First-principles data

| Crystal | Symmetry | System | Functional | Remark | Result |
|---|---|---|---|---|---|
| B6P | No. 166 | neutral vacancy on the P sublattice, 28-atom simulation cell | MS2 | - | cell spin magnetic moment 1 μB; maximum site-projected spin moment 0.310 μB |
| GeSb2Se2Te2 | No. 160 | 2D form, 2-layer | HSE06 | doubtful: the step to a band edge, which was taken from another method's bands, may not hold here | ionization potential 4.77 eV |
| InAlPAs | Pm | - | r2SCAN | - | lattice parameter a 7.086 Å; unit-cell parameter b 4.085 Å; c 10.02 Å |
| Mg4InSb | No. 166 | - | PBEsol | - | volume 25.8 Å³ per atom |
| WMoSe4 | No. 12 | 2D form, 3-layer | r2SCAN+rVV10 | - | CBM depth below vacuum 4.04 eV |
| WMoSTe3 | No. 156 | Ta substituting for Mo, 1 out of 4 | PBE | doubtful | cell spin magnetic moment 0.000 μB; maximum site-projected spin moment 0.000 μB |
| FePtNi2 | Pmmm | - | PBEsol | - | density of states within about 0.2 eV of the Fermi energy 1.058 states/eV per atom; average band velocity magnitude at E_F 2.696 10⁵ m/s; spin polarization P close to the Fermi level -54.96 %; maximum site-projected spin moment 2.811 μB |
| Y4P2Se2S | No. 111 | - | r2SCAN | - | calculated energy gap 0.28 eV |
| chalcopyrite CuInS2 | I-42d | (110) surface, 7.9 Å film | PBEsol+D3 | doubtful: it includes the strain energy of another functional's geometry | surface energy γ 0.71 J m-2 |
| LaAl3 | - | slab model of the (0001) surface, thickness ≈ 9 Å | PBE+D3(BJ) | doubtful | density of states within about 0.2 eV of the Fermi energy 0.541 states/eV per atom |
| Hf3Si2 | P4/mbm | - | PBEsol | - | density of states within about 0.4 eV of the Fermi energy 0.654 states/eV per atom |
| Tl | - | slab model of the (0001) surface, t ≈ 14 Å, outermost Tl atoms replaced with In | PBE | - | mean NN distance 3.426 Å; geometric thickness (center to center of the outermost atoms) 10.88 Å; substituent–host NN distance in the slab 3.423 Å |
| Pt2GeSi | Pmma | (100) surface, 7.3 Å film | vdW-DF-C09 | - | density of states within about 0.2 eV of the Fermi energy 0.268 states/eV per atom |
| SrMg2As2 | No. 164 | neutral Sr self-interstitial, 30-atom supercell, -3% in-plane biaxial strain, (0001)-oriented in the ordered crystal's frame | PBE | - | maximum change in position of a host atom 0.274 Å |
| C54 TiSi2 | - | (0 0 1) face, 8.4 Å thick | optB86b-vdW | - | density of states within about 0.2 eV of the Fermi energy 0.714 states/eV per atom |
| alpha-Sn | - | (1 1 0) face, film thickness: 9.4 Å, termination: H | PBE | - | ionization potential 4.59 eV |